First-principles data

| crystal | space group | theory | computed band gap Eg [eV] |
|---|---|---|---|
| K₃NaN₄Br₂ | Cm | r²SCAN+SOC | 0.0 |